Computed values

Y2In2SeS5 (P1, no. 1) by r2SCAN meta-GGA => mean electron effective mass 0.46 electron masses
Al7N2P5 (R3m, no. 160) by GGA-PBEsol (remark: doubtful: the gap is so narrow that the bands may be inverted) => mean electron effective mass 0.20 electron masses
AlNbO4 (P2/c) by OFR2 => mean electron effective mass 1.40 electron masses
BaInAs (P3m1, no. 156) by HSE06 hybrid DFT => mean electron effective mass 0.44 electron masses
In5Al3P8 (R3m, no. 160) by HLE17 => mean electron effective mass 0.14 electron masses
CaO3 (Aea2, no. 41) by r2SCAN meta-GGA => mean electron effective mass 1.47 electron masses
KSnP (R3m, no. 160) by HLE17 => mean electron effective mass 0.18 electron masses
BaBi2S2O4 (C2, no. 5) by DFT-LDA => mean electron effective mass 0.28 electron masses
Al2SnSi3O11 (P1, no. 1) by rVV10 => mean electron effective mass 0.67 electron masses
Ba2Mg2TeSe3 (Pm) by GGA-PBEsol (remark: doubtful) => mean electron effective mass 0.58 electron masses
In3Ga2B2P7 (R3m, no. 160) by MS1 => mean electron effective mass 0.21 electron masses
SbAsO4 (I41md, no. 109) by GGA-PBEsol => mean electron effective mass 0.69 electron masses
MgAu2F8 (C2/m, no. 12) by TASK (remark: doubtful) => mean electron effective mass 1.51 electron masses
ScIn2AlN4 (Amm2, no. 38) by SCAN => mean electron effective mass 0.21 electron masses
CsGeO6I (P312, no. 149) by PBEsol+D3 => mean electron effective mass 0.64 electron masses
TiIrCdAl (F-43m) by DFT-LDA (remark: doubtful: the gap is so narrow that the bands may be inverted) => mean electron effective mass 1.50 electron masses